Crystal	Functional	Result
As for Si in plane 1 (site 1, with 2 Pt and 2 Si as neighbours) at a contact of amorphous Pt0.50Si0.50 on Si, sample 2	PET-MAD (a learned potential, unrelaxed)	segregation energy relative to the bulk -0.159 eV
(10-11) ruthenium grain boundary with one atom removed from a large-volume site and one from a small-volume site per 2-fold cell	PET-MAD (a learned potential)	average segregation energy per defect 0.0214 eV; grain boundary excess volume 0.687 Å
P-doped a-Ti$_{0.50}$(Si,Ge)0.50/Si$_{0.5}$Ge$_{0.5}$ contact (sample 6, dopant on Ge site 3 in plane 4, with 1 Ge and 3 Si neighbors)	r2SCAN	dopant-induced volume change -3.02 Å3; residual energy after dopant removal 0.0016 eV; absolute residual ΔV after dopant removal 0.23 Å3
O/Al(111) system at an applied strain of +2%	the mean of r²SCAN and BEEF-vdW	adsorption energy E$_{ads}$ of O at 1/4 monolayer -4.50 eV; O adsorption energy (θ = 1/4 → 1/2 ML) -4.96 eV; oxygen adsorption energy for the coverage step from 1/2 to 1 ML -5.21 eV; work function at 1/4 ML relative to the clean surface -0.12 eV; perpendicular stretch frequency ν$_⊥$ of O adatoms at 1/4 ML 372 cm^-1; swap energy of the two topmost layers of the oxygen-covered surface 0.00 eV/atom